DFT results

We ran LDA on hexagonal BiCuO2 (bismuth copper oxide) in P63/mmc (remark: doubtful: the gap is so narrow that the bands may be inverted) and found that its electron effective mass m* is 0.39 mₑ.